Formula & Case & Method & Remark & Zn 1s XPS binding energy shift (initial-state approximation) referenced to the mean of all Zn sites in the defect-free film [eV] & ΔE$_B$(Zn 1s, initial state) with respect to the same site in the defect-free cell [eV] \\
\hline
amorphous mixed oxide of indium, gallium and zinc in the atomic proportions 1:3:6 & Zn atom (bonded to 4 O; 3.54 Å from the defect) at an O vacancy (charge 0; the missing O was bonded to 1 Ga and 3 Zn; nearest metals Zn at 1.5 Å, Zn at 1.6 Å, Zn at 1.9 Å, Ga at 2.6 Å and Zn at 3.1 Å) & r2SCAN meta-GGA & not checked against measurements; a learned potential made the glass; includes a lasting rearrangement of the glass; with the core hole its sign may differ & 0.03 & 0.48 \\